First-principles data

## Ba4Sb2ICl (R-3m)
r2SCAN+rVV10 with independent particles and HSE06's gap, at long wavelengths results
Δn(ω→0) in the IPA: 0.002
index of refraction n(λ → ∞) at the independent-particle level: 2.51

## Sr₂RhSbO₆ (R3̄)
DFT-HSE06 results
theoretical lowest direct bandgap: 2.00 eV

## MgPt(BO₃)₂ (R3̄), temperature: 300, grain: 20
Boltzmann equation in r2SCAN results
average lattice thermal conductivity at 300 K from the Boltzmann transport equation with r2SCAN: 26.91 W m-1 K-1
r2SCAN lattice thermal conductivity at 300 K for a grain size of 20 nm: 6.6 W m-1 K-1

## B3 LiCl
r2SCAN+rVV10 results
min. optical phonon freq. (Γ point): 338 1/cm
highest optical phonon frequency for q → 0 including the nonanalytic term: 452 1/cm
average polar-mode frequency ⟨ω⟩: 338 1/cm

## ThAl (Cmcm)
r2SCAN+rVV10, from the Fermi surface results
mean plasma energy ħω_p: 3.67 eV

## CaNiAsH₂ (Immm)
DFT-r2SCAN results
magnetic moment: 0.0 μ_B/atom

## CsCl-type LiPd (Pm3̄m)
DFT-r2SCAN results
magnetic moment: 0.0 μ_B/atom

## Ac3Ir (P-3m1)
linear response in PBEsol results
total EPC strength: 0.61

## Ca2TiO4 (P21/c)
DFT-r2SCAN results
electronic contribution to the dielectric constant from r2SCAN: 4.57

## CsAlSbI₇ (Cm)
r2SCAN+rVV10 results
average volume per atom: 43 A^3/atom

## Cs2AgGaF6 (C2/m)
DFT-HSE06 results
theoretical VBM–CBM gap: 5.0 eV

## NaAlS₂ (R3̄m)
DFT-r2SCAN results
ΔHf: -1.4 eV/atom

## BrCl (Cmcm)
r2SCAN+D4 results
interchain binding energy: 64 meV/Å

## KTlWO4 (Pnma)
r2SCAN+rVV10 results
mass per unit volume: 6.36 g cm⁻³
ΔE vs. competing phases: -5 meV/atom
cohesive energy: 5.37 eV/atom

## BaSnH (Cmcm)
r2SCAN+rVV10 results
mass per unit volume: 5.30 g cm⁻³
ΔE vs. competing phases: 39 meV/atom
cohesive energy: 3.33 eV/atom
D(EF): 0.30 per eV per atom

## LiTcNiSi (F4̄3m)
DFT-r2SCAN results
average volume per atom: 11 A^3/atom

## MgSc2S4 (P-3m1)
DFT-r2SCAN results
magnetic moment: 0.0 μ_B/atom

## TlEr2In3O9 (P63cm)
DFT-r2SCAN results
remark: 4f moments left out
magnetic moment: 0.0 μ_B/atom

## Na2Ag2Br3Cl (P4/mmm)
DFT-r2SCAN results
high-frequency dielectric constant ε∞: 3.81
min. optical phonon freq.: 27 1/cm
highest optical phonon frequency for q → 0 including the nonanalytic term: 209 1/cm
frequency ω for in-phase motion of silver and its periodic copies: 56 1/cm

## ZnTe (Cmcm)
r2SCAN+rVV10 results
ΔHf: -0.3 eV/atom
lab value: ZnTe (cubic, F-43m): formation enthalpy -120 kJ/mol

## KLaSiS4 (P21)
DFT-HSE06 results
theoretical lowest direct bandgap: 3.82 eV

## AcAgPo₂ (P2₁/c)
DFT-r2SCAN results
mass per unit volume: 9.03 g cm⁻³
ΔE vs. competing phases: 42 meV/atom
cohesive energy: 3.70 eV/atom

## ZrInH (P-6m2)
isotropic Eliashberg theory in r2SCAN results
superconducting critical temperature Tc from the isotropic Eliashberg equations: 0.0 K

## SmCuCo2O6 (R3)
a learned potential, on a structure that the potential relaxed and DFT didn't results
MLIP-relaxed volume (no DFT relaxation): 9.81 A^3/atom
ΔEf with both energy and relaxation from an ML potential instead of DFT: -1.637 eV/atom
ML-potential decomposition energy (negative if stable, structure relaxed by the potential and not by DFT): 175 meV/atom